Crystal	Theory	Remark	Migration activation energy Em of the O interstitial along [0001] [eV]	Migration activation energy Em of the O interstitial along [4-510] [eV]
O diffusion along the Σ7 (21-30)[0001] symmetric tilt grain boundary in hcp Ru	RPBE	the same calculation in r2SCAN missed its lab check	0.67	2.13